Relaxed structures from a DFT study of these cases:
- an O vacancy with added 2 H near the interface of orthorhombic Hf0.5Zr0.5O2(100) on amorphous SiO2
- an O vacancy near the interface of orthorhombic Hf0.5Zr0.5O2(100) on amorphous SiO2

They can include metastable forms and reference structures, such as a clean host or a free molecule. Learned potentials proposed many of the starting structures, and made any amorphous part.

A periodic cell (H2Hf25O173Si37Zr25, charge +4), relaxed in r2SCAN:
262
Lattice="11.3069 0 0 0.0483 11.343 0 0 0 25.8547" pbc="T T T"
O 2.869 6.054 0.042
O 11.229 10.299 0.048
O 6.759 1.118 0.127
O 0.392 6.816 0.211
O 4.985 7.699 0.19
O 7.304 8.865 0.243
O 9.334 1.927 0.288
O 2.501 10.971 0.345
O 4.865 4.125 0.405
Zr 2.469 1.881 0.887
Zr 9.153 4.153 0.903
Hf 1.117 5.018 0.865
Hf 3.603 9.319 0.962
Zr 11.328 8.605 1.149
Zr 4.642 5.89 1.196
Zr 6.861 10.732 1.198
Hf 5.947 2.806 1.331
Hf 10.501 0.628 1.394
Hf 8.26 7.409 1.35
O 8.822 10.76 1.729
O 4.284 1.613 1.76
O 10.966 3.735 1.804
O 6.605 6.195 1.818
O 1.91 8.485 1.84
O 0.968 1.108 2.436
O 7.726 3.354 2.413
O 5.367 10.122 2.361
O 2.071 3.423 2.471
O 9.938 7.949 2.526
O 3.249 5.607 2.618
O 8.931 5.634 2.56
O 4.209 7.941 2.61
O 6.535 1.051 2.714
O 11.07 10.247 2.669
O 0.736 6.195 2.894
O 5.325 4.007 3.034
O 7.524 8.661 2.968
O 3.054 10.755 3.044
O 9.832 1.651 3.09
Zr 2.463 7.356 3.549
Zr 4.64 0.542 3.563
Zr 0.305 2.869 3.563
Zr 7.077 5.142 3.588
Zr 9.29 9.719 3.661
Hf 5.679 8.621 3.896
Hf 1.289 10.901 3.925
Hf 7.995 1.845 3.962
Hf 3.465 4.099 3.989
Hf 10.344 6.337 3.965
O 3.543 2 4.489
O 10.397 4.279 4.499
O 5.843 6.558 4.456
O 1.289 8.805 4.493
O 8.13 11.133 4.514
O 0.558 1.296 5.012
O 7.345 3.584 5.046
O 9.627 8.115 5.044
O 5.105 10.363 5.01
O 2.787 5.838 5.118
O 8.493 5.869 5.187
O 3.975 8.119 5.231
O 10.743 10.394 5.245
O 6.189 1.327 5.316
O 1.744 3.562 5.327
O 9.216 2.051 5.734
O 4.739 4.295 5.725
O 0.209 6.528 5.738
O 6.994 8.839 5.667
O 2.499 11.094 5.731
Zr 2.355 1.774 6.25
Zr 9.161 4.127 6.211
Zr 4.626 6.379 6.21
Zr 0.128 8.654 6.224
Zr 6.894 10.907 6.224
Hf 10.423 0.647 6.523
Hf 8.182 7.471 6.537
Hf 5.935 2.918 6.59
Hf 3.703 9.688 6.56
Hf 1.389 5.161 6.667
O 6.488 6.28 7.103
O 1.987 8.564 7.128
O 10.979 3.989 7.17
O 8.714 10.867 7.16
O 4.127 1.911 7.306
O 0.841 1.202 7.609
O 7.7 3.467 7.707
O 3.216 5.672 7.725
O 9.931 8.02 7.658
O 5.42 10.291 7.66
O 8.868 5.736 7.818
O 11.119 10.268 7.81
O 6.554 1.178 7.929
O 4.326 8.021 7.852
O 1.938 3.515 8.256
O 7.555 8.605 8.336
O 9.789 1.698 8.376
O 5.369 4.009 8.418
O 0.791 6.323 8.378
O 3.085 10.91 8.393
Zr 7.045 5.307 8.84
Zr 2.526 7.494 8.832
Zr 9.295 9.797 8.821
Zr 4.772 0.664 8.914
Zr 0.05 2.889 8.916
Hf 7.956 1.944 9.243
Hf 3.6 4.121 9.23
Hf 10.24 6.514 9.176
Hf 5.737 8.734 9.249
Hf 1.247 10.962 9.155
O 1.205 8.809 9.63
O 5.689 6.618 9.668
O 10.368 4.433 9.882
O 8.365 11.29 10.036
O 0.915 1.458 10.189
O 3.661 2.081 10.219
O 2.71 5.779 10.329
O 9.657 8.307 10.297
O 5.133 10.483 10.266
O 7.329 3.708 10.375
O 8.436 6.066 10.378
O 10.779 10.553 10.358
O 6.291 1.424 10.539
O 3.89 8.217 10.561
O 9.289 2.247 10.969
O 7.044 8.965 10.953
O 4.678 4.371 11.101
O 11.211 6.652 11.081
O 2.13 10.7 11.187
Zr 4.572 6.467 11.44
Zr 0.196 8.825 11.406
Zr 9.024 4.303 11.48
Hf 9.815 0.45 11.634
Zr 6.732 10.892 11.641
Zr 2.397 1.44 11.677
Hf 5.904 2.998 11.823
O 0.999 3.793 11.916
Hf 1.43 5.811 11.904
Hf 8.342 7.6 11.866
O 6.463 6.532 12.114
O 1.828 7.997 12.284
Hf 3.429 9.48 12.395
O 8.377 11.228 12.687
O 0.259 1.445 12.765
O 5.715 1.401 13.05
O 8.717 5.831 13.004
O 10.076 8.159 12.982
O 10.989 10.405 13.041
O 3.353 0.235 13.067
Si 0.155 3.118 13.147
O 7.169 3.886 13.123
O 3.188 5.765 13.051
O 5.389 10.267 13.145
O 3.084 2.738 13.187
O 9.983 3.603 13.153
O 4.668 7.811 13.158
H 0.315 0.816 13.517
Si 6.174 7.353 13.559
O 7.407 8.348 13.557
Si 4.807 0.317 13.844
Si 7.678 5.134 14.092
O 0.961 5.803 14.064
Si 10.378 9.307 14.079
O 2.859 9.491 14.324
O 0.89 3.128 14.557
Si 2.592 5.809 14.556
O 6.406 6.088 14.566
Si 2.518 3.028 14.678
H 0.286 5.502 14.698
O 0.391 8.893 15.124
O 9.252 9.621 15.173
O 2.984 4.464 15.304
Si 2.143 8.613 15.398
O 4.87 0.441 15.452
O 8.475 4.837 15.454
O 2.694 7.108 15.473
O 2.824 1.87 15.719
O 9.311 7.233 16.208
O 0.572 11.318 16.218
Si 4.208 1.552 16.482
O 5.109 2.907 16.503
Si 9.278 5.653 16.612
Si 9.04 8.793 16.589
O 9.743 1.32 16.745
O 10.751 4.949 16.72
Si 0.418 9.782 16.693
O 1.896 9.149 16.918
Si 11.297 1.174 17.206
O 0.665 2.646 17.212
O 7.562 2.783 17.24
O 7.646 9.082 17.347
O 10.378 9.321 17.43
Si 6.13 3.378 17.685
Si 8.807 2.016 17.886
Si 11.113 3.852 17.914
O 3.857 1.134 18.002
O 6.207 4.971 17.969
O 8.709 5.523 18.092
O 9.809 3.113 18.561
O 0.182 0.559 18.671
O 8.317 0.842 18.854
Si 7.335 5.692 18.921
Si 6.964 8.825 18.856
O 5.666 2.661 19.048
O 0.623 4.554 19.076
O 7.168 7.263 19.116
O 5.386 9.053 19.208
Si 4.387 1.754 19.436
O 1.327 7.031 19.554
O 0.881 9.633 19.646
O 7.762 9.8 19.847
Si 0.202 11.043 20.034
Si 8.491 11.204 20.131
Si 1.158 5.552 20.209
O 4.905 0.533 20.317
O 3.345 2.609 20.35
O 7.466 4.985 20.351
Si 1.54 8.383 20.427
O 10.002 10.835 20.499
O 3.109 8.707 20.566
O 2.589 5.066 20.74
Si 4.709 8.776 20.686
O 5.048 4.41 21.113
O 0.95 0.477 21.172
Si 3.542 3.924 21.326
O 5.294 7.414 21.337
O 7.821 0.656 21.356
O 0.186 5.663 21.504
Si 6.561 4.551 21.623
O 5.096 9.881 21.814
Si 4.733 0.112 21.875
O 0.771 8.178 21.853
O 7.132 3.145 22.144
O 3.252 0.396 22.374
Si 7.196 1.58 22.482
Si 1.69 0.657 22.572
Si 0.388 6.799 22.656
O 5.734 0.972 22.809
O 6.54 5.675 22.798
O 3.332 3.737 22.937
Si 5.558 6.965 22.871
O 1.403 2.136 23.162
O 1.64 6.481 23.623
O 4.168 6.688 23.641
O 10.385 6.805 23.604
O 6.303 8.14 23.738
O 1.23 10.915 23.674
O 8.174 1.462 23.775
Si 2.53 2.899 24.07
Si 2.852 7.019 24.549
O 3.362 1.811 24.927
O 2.726 8.54 25.105
Si 10.213 6.478 25.19
Si 5.951 8.687 25.192
Si 1.173 11.123 25.248
Si 7.968 1.954 25.264
O 1.891 3.629 25.443
O 10.714 4.83 25.475
O 7.462 3.451 25.636
O 5.278 10.125 25.555
O 0.627 1.253 25.77
O 8.67 5.926 25.776
O 9.716 8.01 25.825

A periodic cell (H2Hf25O173Si37Zr25, charge +4), relaxed in r2SCAN:
262
Lattice="11.3069 0 0 0.0483 11.343 0 0 0 25.8547" pbc="T T T"
O 2.881 6.061 0.017
O 6.769 1.125 0.136
O 11.254 10.286 0.068
O 0.419 6.833 0.192
O 5.007 7.697 0.186
O 7.323 8.874 0.229
O 9.349 1.941 0.299
O 4.871 4.129 0.394
O 2.527 10.982 0.372
Zr 2.47 1.889 0.901
Zr 9.164 4.169 0.914
Hf 1.135 5.042 0.884
Hf 3.628 9.326 0.975
Zr 4.648 5.891 1.195
Zr 11.339 8.595 1.175
Zr 6.869 10.734 1.204
Hf 5.949 2.816 1.336
Hf 8.262 7.416 1.349
Hf 10.507 0.629 1.403
O 8.83 10.771 1.729
O 4.287 1.625 1.763
O 10.977 3.754 1.81
O 6.612 6.199 1.813
O 1.931 8.494 1.833
O 0.974 1.111 2.438
O 7.728 3.36 2.417
O 5.361 10.126 2.352
O 2.073 3.42 2.475
O 9.93 7.956 2.534
O 3.219 5.608 2.585
O 8.935 5.641 2.559
O 4.223 7.934 2.608
O 6.536 1.054 2.717
O 11.073 10.251 2.679
O 0.728 6.226 2.876
O 5.32 4.034 3.018
O 7.521 8.683 2.954
O 9.838 1.66 3.09
O 3.061 10.759 3.055
Zr 4.642 0.549 3.572
Zr 0.304 2.874 3.571
Zr 7.082 5.15 3.591
Zr 2.473 7.365 3.552
Zr 9.293 9.725 3.67
Hf 5.686 8.629 3.899
Hf 1.295 10.907 3.934
Hf 7.998 1.851 3.966
Hf 3.465 4.108 3.983
Hf 10.344 6.346 3.971
O 5.85 6.569 4.449
O 3.55 2.013 4.487
O 10.403 4.29 4.499
O 1.293 8.811 4.487
O 8.137 11.142 4.516
O 0.561 1.302 5.013
O 7.346 3.591 5.042
O 9.629 8.122 5.045
O 5.112 10.368 5.008
O 2.793 5.843 5.097
O 8.499 5.876 5.186
O 3.979 8.124 5.226
O 6.195 1.332 5.316
O 1.745 3.569 5.32
O 10.75 10.398 5.251
O 9.222 2.06 5.73
O 4.745 4.303 5.712
O 0.219 6.538 5.727
O 7.004 8.847 5.659
O 2.507 11.106 5.731
Zr 9.161 4.134 6.216
Zr 4.634 6.384 6.21
Zr 0.135 8.659 6.232
Zr 6.896 10.913 6.229
Zr 2.357 1.786 6.256
Hf 10.424 0.653 6.527
Hf 8.186 7.477 6.542
Hf 5.936 2.927 6.59
Hf 3.702 9.692 6.562
Hf 1.392 5.168 6.661
O 6.497 6.284 7.091
O 1.991 8.572 7.123
O 10.979 4.002 7.169
O 8.717 10.877 7.161
O 4.133 1.919 7.299
O 0.843 1.205 7.605
O 7.703 3.468 7.701
O 3.217 5.676 7.699
O 9.938 8.022 7.656
O 5.42 10.295 7.658
O 8.873 5.738 7.821
O 4.329 8.021 7.845
O 11.116 10.274 7.814
O 6.554 1.183 7.93
O 1.943 3.516 8.237
O 7.558 8.616 8.326
O 9.791 1.714 8.375
O 5.374 4.026 8.401
O 0.796 6.327 8.366
O 3.087 10.918 8.385
Zr 7.047 5.313 8.843
Zr 2.535 7.488 8.842
Zr 9.296 9.797 8.824
Zr 4.771 0.669 8.914
Zr 0.058 2.898 8.912
Hf 7.958 1.949 9.243
Hf 3.603 4.136 9.22
Hf 10.254 6.517 9.182
Hf 5.738 8.739 9.246
Hf 1.25 10.963 9.153
O 1.217 8.819 9.621
O 5.714 6.635 9.654
O 10.403 4.436 9.911
O 8.372 11.301 10.033
O 0.893 1.454 10.182
O 3.647 2.087 10.203
O 2.749 5.785 10.296
O 9.655 8.3 10.284
O 5.139 10.492 10.266
O 7.34 3.711 10.37
O 8.451 6.057 10.382
O 10.782 10.544 10.366
O 6.288 1.431 10.538
O 3.899 8.231 10.543
O 7.052 8.977 10.944
O 9.282 2.252 10.978
O 4.706 4.367 11.065
O 11.244 6.675 11.062
O 2.143 10.733 11.168
Zr 4.559 6.47 11.43
Zr 0.21 8.812 11.399
Zr 9.033 4.304 11.491
Hf 9.829 0.46 11.631
Zr 6.741 10.9 11.639
Zr 2.381 1.465 11.658
Hf 5.908 3.006 11.818
O 1.08 3.701 11.918
Hf 1.421 5.778 11.945
Hf 8.336 7.602 11.854
O 6.46 6.536 12.109
O 1.852 8.043 12.276
Hf 3.431 9.493 12.38
O 8.393 11.23 12.684
O 0.264 1.454 12.784
O 3.28 5.742 12.986
O 8.717 5.838 13.003
O 10.056 8.186 12.961
O 3.353 0.257 13.053
O 5.74 1.408 13.056
O 7.178 3.889 13.118
O 4.671 7.843 13.139
O 5.394 10.282 13.141
O 10.999 10.427 13.068
O 3.177 2.739 13.184
Si 0.194 3.14 13.172
O 10.022 3.615 13.161
H 0.313 0.774 13.492
Si 6.167 7.366 13.546
O 7.404 8.356 13.551
Si 4.806 0.33 13.825
O 0.993 5.718 13.891
Si 7.669 5.149 14.076
Si 10.362 9.315 14.067
O 2.852 9.524 14.321
Si 2.521 5.79 14.445
O 0.947 3.059 14.604
O 6.408 6.105 14.563
Si 2.618 3.046 14.651
O 0.374 8.873 15.11
O 9.25 9.625 15.187
O 3.01 4.491 15.259
Si 2.151 8.578 15.344
O 4.853 0.45 15.441
O 8.451 4.821 15.447
O 2.681 7.081 15.382
O 2.822 1.917 15.762
H 0.617 2.916 16.105
O 9.25 7.227 16.223
O 0.549 11.251 16.304
Si 4.217 1.547 16.485
O 5.114 2.907 16.494
Si 9.241 5.649 16.59
Si 9.015 8.792 16.59
Si 0.417 9.672 16.678
O 9.662 1.214 16.827
O 10.701 4.922 16.773
O 1.9 9.071 16.889
O 0.506 2.647 17.081
Si 11.202 1.053 17.264
O 7.557 2.803 17.253
O 7.638 9.117 17.365
O 10.372 9.271 17.441
Si 6.112 3.401 17.676
Si 8.722 1.97 17.938
O 3.875 1.131 18.009
Si 10.974 3.906 18.001
O 6.188 4.992 17.953
O 8.698 5.477 18.091
O 9.784 3.019 18.622
O 0.248 0.715 18.765
O 8.186 0.831 18.906
Si 7.322 5.687 18.916
Si 6.94 8.819 18.858
O 5.659 2.691 19.044
O 0.603 4.481 19.124
O 7.183 7.26 19.095
O 5.358 9.027 19.193
Si 4.401 1.761 19.443
O 1.272 7.011 19.52
O 0.912 9.664 19.59
O 7.706 9.773 19.894
Si 0.211 11.046 20.045
Si 1.15 5.546 20.219
Si 8.452 11.167 20.158
O 4.954 0.557 20.326
O 3.338 2.607 20.342
O 7.449 4.971 20.341
Si 1.512 8.375 20.381
O 9.988 10.789 20.375
O 3.088 8.641 20.539
O 2.592 5.066 20.709
Si 4.686 8.748 20.674
O 5.036 4.404 21.123
O 0.889 0.43 21.245
Si 3.53 3.921 21.327
O 5.307 7.405 21.329
O 7.886 0.61 21.429
O 0.19 5.664 21.515
Si 6.554 4.535 21.623
O 0.715 8.196 21.793
O 5.042 9.87 21.793
Si 4.733 0.107 21.872
O 7.117 3.112 22.113
O 3.247 0.43 22.331
Si 7.205 1.56 22.507
Si 1.69 0.65 22.608
Si 0.381 6.829 22.648
O 5.751 0.929 22.823
O 6.55 5.664 22.79
O 3.294 3.744 22.93
Si 5.572 6.961 22.869
O 1.386 2.131 23.177
O 1.659 6.551 23.584
O 4.181 6.686 23.63
O 10.389 6.819 23.603
O 6.313 8.143 23.726
O 1.282 10.893 23.707
O 8.184 1.486 23.794
Si 2.514 2.904 24.084
Si 2.869 7.042 24.541
O 3.357 1.814 24.922
O 2.764 8.56 25.098
Si 10.226 6.489 25.195
Si 5.966 8.691 25.187
Si 7.979 1.968 25.287
Si 1.199 11.112 25.281
O 1.888 3.636 25.454
O 10.727 4.848 25.485
O 5.294 10.129 25.548
O 7.47 3.464 25.646
O 0.637 1.245 25.775
O 8.678 5.935 25.772
O 9.732 8.014 25.836

A periodic cell (H2Hf25O173Si37Zr25, charge +4), relaxed in r2SCAN:
262
Lattice="11.3069 0 0 0.0483 11.343 0 0 0 25.8547" pbc="T T T"
O 2.87 6.039 0.018
O 6.749 1.101 0.137
O 11.241 10.264 0.055
O 0.403 6.803 0.194
O 4.987 7.679 0.182
O 7.306 8.841 0.232
O 9.332 1.904 0.273
O 4.858 4.105 0.401
O 2.514 10.96 0.364
Zr 2.463 1.864 0.895
Zr 9.155 4.135 0.9
Hf 1.119 5.014 0.877
Hf 3.613 9.311 0.987
Zr 4.64 5.873 1.189
Zr 11.335 8.575 1.16
Zr 6.865 10.708 1.198
Hf 5.938 2.788 1.334
Hf 8.257 7.385 1.349
Hf 10.497 0.603 1.389
O 8.825 10.733 1.716
O 4.28 1.593 1.757
O 10.969 3.717 1.794
O 6.601 6.171 1.814
O 1.92 8.462 1.842
O 0.972 1.079 2.421
O 7.724 3.33 2.409
O 5.372 10.089 2.358
O 2.07 3.394 2.478
O 9.937 7.922 2.526
O 3.235 5.576 2.598
O 8.93 5.611 2.555
O 4.216 7.906 2.615
O 6.526 1.026 2.712
O 11.07 10.222 2.666
O 0.735 6.18 2.877
O 5.323 3.988 3.032
O 7.525 8.633 2.961
O 3.067 10.721 3.026
O 9.831 1.63 3.071
Zr 4.646 0.511 3.559
Zr 0.301 2.844 3.56
Zr 7.08 5.117 3.589
Zr 2.471 7.326 3.555
Zr 9.291 9.687 3.662
Hf 5.687 8.588 3.902
Hf 1.299 10.87 3.912
Hf 7.99 1.824 3.957
Hf 3.468 4.08 3.988
Hf 10.346 6.312 3.967
O 3.558 1.98 4.478
O 10.402 4.259 4.489
O 5.849 6.526 4.46
O 1.312 8.778 4.488
O 8.134 11.111 4.492
O 0.569 1.259 4.982
O 7.34 3.565 5.046
O 9.632 8.085 5.041
O 5.113 10.336 5.002
O 2.801 5.813 5.117
O 8.503 5.842 5.19
O 3.994 8.089 5.244
O 10.768 10.342 5.223
O 6.204 1.307 5.326
O 1.747 3.535 5.317
O 9.229 2.039 5.688
O 4.733 4.266 5.737
O 0.23 6.505 5.72
O 6.995 8.805 5.657
O 2.522 11.072 5.718
Zr 2.392 1.752 6.228
Zr 9.154 4.105 6.205
Zr 4.648 6.346 6.231
Zr 0.155 8.618 6.227
Zr 6.884 10.879 6.223
Hf 10.408 0.602 6.457
Hf 8.192 7.452 6.543
Hf 5.936 2.897 6.618
Hf 3.713 9.661 6.566
Hf 1.41 5.135 6.673
O 6.519 6.231 7.11
O 2.006 8.564 7.134
O 8.721 10.811 7.077
O 10.976 3.968 7.155
O 4.133 1.884 7.305
O 0.836 1.175 7.554
O 9.949 8.016 7.644
O 7.718 3.44 7.713
O 3.225 5.661 7.736
O 5.424 10.271 7.667
O 11.111 10.272 7.81
O 8.908 5.716 7.855
O 4.338 7.988 7.863
O 6.518 1.188 7.959
O 1.941 3.502 8.236
O 9.753 1.626 8.262
O 0.814 6.345 8.335
O 7.575 8.58 8.303
O 5.382 4.004 8.447
O 3.096 10.921 8.404
Zr 0.047 2.748 8.796
Zr 9.276 9.829 8.811
Zr 7.094 5.268 8.868
Zr 2.54 7.466 8.871
Zr 4.763 0.661 8.969
Hf 1.252 10.953 9.129
Hf 10.296 6.597 9.168
Hf 5.762 8.718 9.23
Hf 7.972 1.876 9.259
Hf 3.595 4.122 9.265
O 1.22 8.864 9.595
O 5.78 6.619 9.671
O 8.188 11.221 9.832
O 10.599 4.481 9.868
O 0.982 1.475 10.124
O 3.671 2.104 10.229
O 9.691 8.352 10.286
O 5.172 10.452 10.295
O 7.439 3.66 10.403
O 2.744 5.777 10.382
O 8.588 5.979 10.435
O 10.738 10.685 10.409
O 3.914 8.207 10.54
H 11.247 4.49 10.617
O 6.311 1.399 10.674
O 9.518 2.251 10.757
O 7.132 8.888 10.905
O 0.067 6.793 10.98
O 4.751 4.4 11.086
O 2.1 10.684 11.204
Zr 4.631 6.48 11.434
Zr 0.251 8.941 11.386
Zr 9.045 4.179 11.619
Zr 6.907 10.78 11.578
Zr 2.346 1.415 11.715
Hf 5.915 3.018 11.845
Hf 8.472 7.547 11.85
Hf 10.122 0.639 11.857
O 0.36 4.263 12.144
Hf 1.459 6.047 12.139
O 6.561 6.538 12.127
O 1.894 8.153 12.315
Hf 3.498 9.552 12.393
O 8.425 0.11 12.584
O 0.447 1.649 12.691
O 2.767 2.951 13.037
O 10.191 8.152 12.967
O 3.386 0.293 13.068
O 7.236 3.98 13.068
O 8.878 5.795 13.066
O 3.389 5.851 13.066
O 4.813 7.971 13.083
O 11.062 10.413 13.083
O 5.547 10.528 13.138
O 5.442 1.846 13.343
O 9.713 3.075 13.275
Si 11.302 3.118 13.267
Si 6.282 7.439 13.515
O 7.525 8.428 13.479
Si 4.818 0.469 13.883
Si 7.734 5.184 14.1
O 1.146 6.048 14.1
Si 10.496 9.276 14.09
O 2.981 9.548 14.346
Si 2.452 3.165 14.6
Si 2.689 5.916 14.562
O 6.524 6.21 14.575
O 0.784 3.273 14.686
O 0.51 8.863 15.138
O 9.358 9.575 15.189
O 3.033 4.517 15.269
Si 2.322 8.62 15.416
O 4.795 0.443 15.51
O 8.466 4.796 15.48
O 3.004 7.174 15.515
O 2.788 1.959 15.589
H 0.547 2.936 16.113
O 9.286 7.195 16.241
O 0.58 11.242 16.33
Si 4.123 1.614 16.443
O 5.064 2.941 16.488
Si 9.258 5.624 16.628
Si 9.09 8.765 16.603
Si 0.495 9.664 16.698
O 9.66 1.212 16.795
O 10.714 4.903 16.819
O 2 9.121 16.94
O 0.504 2.628 17.098
Si 11.191 1.038 17.26
O 7.516 2.765 17.255
O 7.707 9.105 17.369
O 10.452 9.225 17.45
Si 6.076 3.382 17.675
Si 8.706 1.942 17.912
O 3.69 1.25 17.961
Si 10.97 3.866 18.034
O 6.18 4.97 17.968
O 8.695 5.449 18.115
O 9.753 2.993 18.621
O 0.193 0.7 18.774
Si 6.951 8.802 18.836
O 8.193 0.776 18.861
Si 7.313 5.668 18.926
O 5.594 2.661 19.029
O 7.191 7.244 19.082
O 5.357 8.988 19.143
O 0.597 4.431 19.166
Si 4.291 1.78 19.404
O 1.231 6.993 19.513
O 0.915 9.661 19.602
O 7.667 9.761 19.903
Si 0.18 11.028 20.048
Si 8.438 11.146 20.14
O 4.807 0.516 20.228
Si 1.134 5.533 20.229
O 3.281 2.628 20.357
O 7.433 4.97 20.358
Si 1.504 8.355 20.372
O 9.963 10.732 20.379
O 3.087 8.598 20.499
Si 4.684 8.725 20.628
O 2.589 5.098 20.729
O 5.025 4.381 21.133
O 0.834 0.435 21.249
Si 3.509 3.933 21.341
O 5.305 7.395 21.312
O 7.879 0.64 21.381
O 0.173 5.649 21.523
Si 6.539 4.534 21.638
O 5.037 9.864 21.73
Si 4.681 0.094 21.793
O 0.722 8.177 21.795
O 7.124 3.125 22.14
O 3.209 0.388 22.312
Si 7.178 1.558 22.473
Si 1.661 0.635 22.6
O 5.702 0.947 22.711
Si 0.37 6.816 22.652
O 6.524 5.666 22.802
O 3.274 3.75 22.943
Si 5.551 6.967 22.859
O 1.377 2.117 23.175
O 1.638 6.531 23.598
O 4.156 6.696 23.617
O 10.373 6.808 23.601
O 6.288 8.15 23.718
O 1.258 10.874 23.698
O 8.124 1.43 23.781
Si 2.504 2.885 24.083
Si 2.851 7.03 24.547
O 3.35 1.794 24.915
O 2.735 8.544 25.114
Si 10.212 6.465 25.19
Si 5.948 8.674 25.188
Si 7.955 1.935 25.271
Si 1.187 11.091 25.27
O 1.879 3.61 25.457
O 10.715 4.821 25.473
O 7.457 3.435 25.635
O 5.28 10.111 25.557
O 0.627 1.224 25.765
O 8.666 5.906 25.768
O 9.718 7.989 25.833
